Task: estimate the r2SCAN+rVV10 result for argutite (GeO2).
Answer: bulk modulus 259 GPa
In the lab, it shows a bulk modulus of 265 GPa (rutile).

Q: What does r²SCAN give for 3R-ZrCl2 [R3m]?
A: The cohesive energy is 4.72 eV per atom.